- YCu2O4 (I4_1/a), -1.5% biaxial strain in the (001) plane: r2SCAN meta-GGA DOS within ~0.4 eV of E_F 0.237 states/eV per atom, spin polarization around the Fermi energy 86.58 %, highest spin magnetic moment among all atomic sites 0.319 Bohr magnetons, E_strain 4.923 meV atom⁻¹, average in-plane stress (tensile positive) -4.555 GPa
- Nb2Co2GeTi (Pmc2_1): r2SCAN meta-GGA (remark: doubtful: the average over energy may be far from the value at the Fermi level itself, and can even change the other way) DOS within ~0.4 eV of E_F 0.725 states/eV per atom
- Ti2V2SSe7 (P3m1), on the lattice of Ti2Mo2SSe7: SOGGA DOS within ~0.4 eV of E_F 0.475 states/eV per atom, spin polarization around the Fermi energy -13.62 %, highest spin magnetic moment among all atomic sites 0.898 Bohr magnetons
- Mg2CoCuN2 (Pmmm): r2SCAN meta-GGA DOS within ~0.4 eV of E_F 0.169 states/eV per atom, highest spin magnetic moment among all atomic sites 1.521 Bohr magnetons
- Ag5Te2Se (C2/c), -2.4% biaxial strain in the (001) plane: DFT (PBEsol) (remark: doubtful: the average over energy may be far from the value at the Fermi level itself, and can even change the other way) DOS within ~0.4 eV of E_F 0.327 states/eV per atom
- Zr4V5 (I4/mmm), no spin: DFT (PBEsol) DOS within ~0.4 eV of E_F 1.548 states/eV per atom, energy relative to the solution obtained from ferromagnetic initial spins 0.30 meV per V atom
- BaAuAl (Pnma): DFT (PBEsol) DOS within ~0.4 eV of E_F 0.629 states/eV per atom
- Hf3ZrS5Te3 (P3m1): DFT-LDA DOS within ~0.4 eV of E_F 0.289 states/eV per atom
- Nb5Si3 (I4/mcm): HSE06 hybrid DFT DOS within ~0.4 eV of E_F 0.327 states/eV per atom
- Ga4Sb4P5As3 (Pmm2), on the lattice of Ga4Al4P5As3: DFT (PBEsol) DOS within ~0.4 eV of E_F 0.425 states/eV per atom
- SrCaNb2O6 (Pmn21), +0.75% uniaxial strain along [010]: DFT (PBEsol) DOS within ~0.4 eV of E_F 0.299 states/eV per atom, E_strain 0.311 meV atom⁻¹, uniaxial stress (tension positive) 1.208 GPa
- Mo3ReSe4Te4 (Pm), +1% uniaxial strain along [010], other dimensions held: r2SCAN+rVV10 DOS within ~0.4 eV of E_F 0.295 states/eV per atom, E_strain 0.982 meV atom⁻¹, uniaxial stress (tension positive) 1.270 GPa
- W3VS6Se2 (P3m1): r2SCAN meta-GGA DOS within ~0.4 eV of E_F 0.105 states/eV per atom, spin polarization around the Fermi energy -33.88 %, highest spin magnetic moment among all atomic sites 0.950 Bohr magnetons
- MoRh (Pmma): r2SCAN meta-GGA DOS within ~0.4 eV of E_F 0.653 states/eV per atom
- Nb6Mo5Ti (Immm): SOGGA11 DOS within ~0.4 eV of E_F 0.890 states/eV per atom
- MnNi12Ag3 (P4/mmm): HSE12s (remark: doubtful: the cells may be in different spin or electronic states, so their differences needn't come from the stated change) DOS within ~0.4 eV of E_F 0.343 states/eV per atom, spin polarization around the Fermi energy -49.63 %, highest spin magnetic moment among all atomic sites 4.038 Bohr magnetons
- Fe6PdPt3Ni4 (P1): DFT (PBEsol) DOS within ~0.4 eV of E_F 1.036 states/eV per atom, spin polarization around the Fermi energy -38.78 %, highest spin magnetic moment among all atomic sites 2.813 Bohr magnetons
- ZrTi5Fe4Cu2 (I4/mmm): DFT (PBEsol) DOS within ~0.4 eV of E_F 0.852 states/eV per atom
- RuPt4Ni3Si4 (Pm): r2SCAN meta-GGA DOS within ~0.4 eV of E_F 0.310 states/eV per atom
- Ti3Pt5 (P2/m): DFT (PBEsol) DOS within ~0.4 eV of E_F 0.907 states/eV per atom, highest spin magnetic moment among all atomic sites 0.393 Bohr magnetons
- Cu4SiGeTe6 (Cm): AM05 DOS within ~0.4 eV of E_F 0.231 states/eV per atom
- Cd4Cu2S5O (C2/m): HSE06 hybrid DFT DOS within ~0.4 eV of E_F 0.118 states/eV per atom
- AuZn5 (P21/m), -2.25% biaxial strain in the (010) plane: DFT (PBEsol) DOS within ~0.4 eV of E_F 0.266 states/eV per atom, E_strain 5.094 meV atom⁻¹, average in-plane stress (tensile positive) -2.411 GPa
- V4Fe7RhSi4 (P-43m): DFT (PBEsol) DOS within ~0.4 eV of E_F 0.963 states/eV per atom, spin polarization around the Fermi energy 51.24 %, highest spin magnetic moment among all atomic sites 0.798 Bohr magnetons
- Ca2AgSbS4 (Imma), Imma order with 62% unlike pairs: revTPSS DOS within ~0.4 eV of E_F 0.310 states/eV per atom
- Sc3P2Bi (P6_3/mmc): r2SCAN meta-GGA (remark: doubtful: the average over energy may be far from the value at the Fermi level itself, and can even change the other way) DOS within ~0.4 eV of E_F 0.362 states/eV per atom
- Ti8AgPdZn2 (I4/mmm), +0.5% uniaxial strain along [001]: HISS DOS within ~0.4 eV of E_F 0.386 states/eV per atom
- Sc6Bi2SbTe3 (C2/m): DFT (PBEsol) DOS within ~0.4 eV of E_F 0.552 states/eV per atom
- Ta3TiMn8Al4 (Pm-3m): rMS-RPBEl (remark: doubtful) DOS within ~0.4 eV of E_F 0.637 states/eV per atom, spin polarization around the Fermi energy -96.19 %, highest spin magnetic moment among all atomic sites 1.375 Bohr magnetons
- In5AsAlP7 (R3m), -3% biaxial strain in the (0001) plane: OFR2 DOS within ~0.4 eV of E_F 0.181 states/eV per atom
- Cu4Al (P213), +2% biaxial strain in the (001) plane: LAK (remark: doubtful) DOS within ~0.4 eV of E_F 0.270 states/eV per atom
- RuCo2Ni2Si10 (R3m), -3.6% biaxial strain in the (0001) plane: r2SCAN+rVV10 DOS within ~0.4 eV of E_F 0.238 states/eV per atom